Calculated properties

Compound  System  Method  Remark  Result
the reaction cyclo[C(CH(CH3)2)CH(O)CHC(CH3)CHCH]* → cyclo[C(CH(CH3)2)CH(O)CHC(CH2)CHCH]* + H* on Ru(0001)  -  rev-vdW-DF2  this method missed its lab check  activation barrier relative to the adsorbed reactant 0.18 eV
decomposition of surface-bound CH3CO to CH3C* and O* on Ru/Si-terminated CsCl-type RuSi (110)  -  optB88-vdW//rev-vdW-DF2  the same calculation in rev-vdW-DF2 missed its lab check  activation barrier relative to the adsorbed reactant 1.12 eV
surface reaction Mo(acac)2(ads) → Mo(acac)(ads) + acac(ads) on Mo(110)  acac: acetylacetonate  r²SCAN+rVV10//rev-vdW-DF2  the same calculation in rev-vdW-DF2 missed its lab check; only an estimate, as no saddle converged  activation barrier relative to the adsorbed reactant 1.99 eV
reaction Ir(acac)(CO)2* → Ir(acac)(CO)* + CO* on Ir(111) precovered with 1.2 acac per nm²  1.61 nm² cell, acac: acetylacetonate  optB88-vdW//rev-vdW-DF2  the same calculation in rev-vdW-DF2 missed its lab check on clean surfaces' barriers  activation barrier relative to the adsorbed reactant 0.47 eV; transition-state energy referenced to the vapour-phase reactant -2.39 eV; difference in gas-referenced transition-state energy between the covered and clean surfaces (covered − clean) 0.16 eV
decomposition of chemisorbed or physisorbed AlCl3 to surface-bound AlCl2 and Cl on Al/Ni-terminated NiAl(110)  -  r²SCAN+rVV10//rev-vdW-DF2  the same calculation in rev-vdW-DF2 missed its lab check  activation barrier relative to the adsorbed reactant 0.31 eV; transition-state energy referenced to the vapour-phase reactant -1.52 eV
reaction Ta(CH3O)* → Ta* + CH3O* on N-terminated ε-TaN(10-11)  -  r²SCAN+rVV10//rev-vdW-DF2  the same calculation in rev-vdW-DF2 missed its lab check  activation barrier relative to the adsorbed reactant 1.31 eV
the reaction CHCCH* → CHC* + CH* on N/Ti-terminated TiN(100)  -  rev-vdW-DF2  this method missed its lab check  activation barrier relative to the adsorbed reactant 2.04 eV
CH3N(a) → CH3(a) + N(a) on the Al-terminated (110) face of Al3Ta  -  r²SCAN+rVV10//rev-vdW-DF2  the same calculation in rev-vdW-DF2 missed its lab check  activation barrier relative to the adsorbed reactant 2.22 eV
NH2_ad → NH_ad + H_ad on TiSi2(021) (C49 phase, Si termination, axes b > c > a)  -  RPBE//rev-vdW-DF2  -  activation barrier relative to the adsorbed reactant 1.29 eV
formation of cyclo[C(CH2CH3)CH2CH2CH2CH]* and H* from cyclo[C(CH2CH3)CH2CH2CH2CH2]* on the Rh(211) facet  -  RPBE//rev-vdW-DF2  -  activation barrier relative to the adsorbed reactant 0.06 eV
elementary step CNH2* → CNH* + H* on the Si-terminated (210) surface of HfSi (cell with b < c < a)  -  optB88-vdW//rev-vdW-DF2  the same calculation in rev-vdW-DF2 missed its lab check  activation barrier relative to the adsorbed reactant 1.20 eV
dissociation of adsorbed SiICH3 into adsorbed CH3 and SiI on Si-terminated hexagonal MoSi2(10-11)  -  RPBE//rev-vdW-DF2  -  activation barrier relative to the adsorbed reactant 1.18 eV